Computed values

Q: What does r²SCAN with semicore states give for an O atom (bonded to 1 In, 2 Ga and 1 Zn at 1.83 to 2.35 Å) in amorphous InGaZnO4 with a low mass density of 4.75 g cm⁻³ (melt-quench model no. 7, without defects) (remark: such values missed their lab check; a learned potential made the glass)?
A: The quadrupole coupling C_Q of ¹⁷O is -3.78 MHz.